Calculated properties

compound	space group	case	functional	remark	result
Au5Cu3	#65	neutral Au vacancy (V_Au) (site 2 of 3), 32-atom cell, Au-rich	r2SCAN+D4	-	formation energy 1.00 eV
ZrRh3Zn2	#164	vanadium substituting for Zr, 1 in 6	r2SCAN	-	density of states within about 0.4 eV of the Fermi energy 0.370 states/eV per atom
PtPb3Bi	#136	-	LDA	-	density of states within about 0.4 eV of the Fermi energy 0.437 states/eV per atom
La5Ag3	#123	-	r2SCAN	-	density of states within about 0.2 eV of the Fermi energy 1.161 states/eV per atom
SrAu2Ag2	I4/mmm	In substituting for Ag, 1 in 10	HSE06	-	density of states within about 0.4 eV of the Fermi energy 0.328 states/eV per atom
CaPtCuGa2(100) slab	#119	6.2 Å film	PBEsol	-	vacuum work function 3.73 eV
CaLa5Au6	Immm	(100) surface, 7.9 Å film	PBEsol	-	density of states within about 0.2 eV of the Fermi energy 0.853 states/eV per atom
HgSnBi2	Fm-3m	(110) surface, 8.1 Å film	HSE06	-	calculated energy band gap 0.00 eV
MnSnSe4	#12	ultrathin sheet, 1 layer	optB86b-vdW	doubtful: it includes the strain energy of another functional's geometry	formation energy -0.27 eV per atom
SrCF(010) slab	#12	4.1 Å film	r2SCAN	-	E_vac − E_VBM 5.05 eV
Ge2S3Se	Cm	-	HSE06+D3(BJ)	-	calculated max. energy gap near E_F 2.546 eV; calculated occupied-unoccupied gap 2.546 eV
LiTl2TiCl6(10-10) slab	#164	5.9 Å film	r2SCAN	-	E_vac − E_VBM 4.70 eV
NbSiC2(100) slab	#31	9.5 Å film	HISS	-	vacuum work function 4.17 eV
ZrNi2In5	#139	-	PBEsol	without LO-TO splitting	highest phonon wavenumber at q = 0 (without LO–TO splitting) 193 cm⁻¹
Na3LiTi4Ir4Sn4	#215	-	r2SCAN	-	formation energy -0.51 eV per atom
Au2GeBi2(001) slab	#2	9.0 Å film	MACE-MPA-0 (machine-learned potential)	-	E_surf 0.42 J/m²
Zn3CdSSe2Te	Pm	-	Stillinger-Weber (force field)	-	shear modulus (VRH average) 33.41 GPa; isotropic Young's modulus in the Voigt–Reuss–Hill (VRH) scheme 86.81 GPa; highest Γ-point phonon frequency of the simulation cell 408.1 cm⁻¹; enthalpy of mixing ΔH_mix from the Amm2 end members Cd4SSe2Te and Zn4SSe2Te 14.79 meV atom⁻¹; Poisson's ratio from the Hill-averaged bulk and shear moduli 0.299; longitudinal sound velocity v_l (polycrystalline) 4.704 km/s
Ir2O2F3	-	(001)-oriented film, about 11 Å thick (on the ordered crystal's own axes), with Cl for the outermost F	r2SCAN	doubtful: the cells may be in different spin or electronic states, so their differences needn't come from the stated change	density of states within about 0.2 eV of the Fermi energy 0.323 states/eV per atom
HfTiFeIr	F-43m	-	MACE-MPA-0 (machine-learned potential)	-	longitudinal sound velocity v_l (polycrystalline) 4.529 km/s; polycrystalline transverse sound velocity 2.271 km/s; elastic-constant Debye temperature T_D 304.1 K
MgIrRhAl	#216	neutral Al-on-Rh antisite defect (Al_Rh), 32-atom cell	r2SCAN+D3(BJ)	-	density of states within about 0.4 eV of the Fermi energy 0.211 states/eV per atom
RaBe2P2(100) slab	#139	5.6 Å film	BEEF-vdW	doubtful: it includes the strain energy of another functional's geometry	E_surf 0.92 J/m²
Ba5Nb4O15	#164	Re substituting for Nb (Re_Nb) (6-fold site), 1 in 4	MACE-MPA-0 (machine-learned potential)	-	ΔE_sub 4.20 eV
CaSn2S5	Pmmn	neutral Sn interstitial, 32-atom cell, from the pure elements	r2SCAN+rVV10	doubtful: it includes the strain energy of another functional's geometry	formation energy 0.05 eV
Hf2N2O(100) slab	#12	4.4 Å film	MACE-MPA-0 (machine-learned potential)	-	E_surf 1.82 J/m²